First-principles data

Calculations on alpha-cristobalite germanium(IV) oxide (P41212) with PBEsol yield an elastic constant C33 of 39.67 GPa, an elastic constant C44 of 43.51 GPa, a longitudinal speed of sound in a polycrystal of 3.635 km/s, a transverse speed of sound in a polycrystal of 2.470 km/s and an elastic Debye temperature of 326.2 K. Measurements on GeO2 (amorphous) find a longitudinal speed of sound of 3510 m/s. Measurements on GeO2 (rutile, P42/mnm) find a transverse speed of sound of 4.9 km/s (298 K). Measurements on GeO2 (tetragonal, P42/mnm) find a Debye temperature of 870 K. Calculations on otavite (cadmium(II) carbonate) with LDA yield a hole mass (harmonic mean over directions) of 1.506 m_e.